Calculated properties

crystal & case & functional & remark & a_iso(⁹¹Zr) [MHz] \\
\hline
monoclinic ZrO2 & oxygen monovacancy complexed with a calcium atom occupying a zirconium lattice site (V_O–Ca_Zr), charge +1, spin 1/2, on the O site with 3 Zr at a mean 2.09 Å, about C1 symmetry, nucleus: Zr with 7 O at 2.05 to 2.25 Å, 2.25 Å from the atom with the most spin & r2SCAN on HSE06 geometries & this charge is never the stable one; the isotropic part is numerically unsure by about 3 MHz; the isotropic part lacks core polarization; in a test radical the isotropic part was over 25% off the all-electron value & 9.70 \\